Calculated properties

Compound, Symmetry, Method, Hyperbolic window width [eV], Interband ε2 averaged over 800–2500 nm
In₃Pd, Pnma, r2SCAN meta-GGA, 0.00, 61
ordered MgZr₀.₅Ti₀.₅, P4mm, r2SCAN meta-GGA, 0.00, 42
Ag₂ZrSc₃, P4/mmm, r2SCAN meta-GGA, 0.00, 33
AlAu₂Mg₆, Immm, r2SCAN meta-GGA, 0.00, 85